Calculated properties

r2SCAN gives a (11-2)-oriented surface of triclinic FeLi4O12SbTe2 (P1) a surface energy σ of 1.3 J/m2.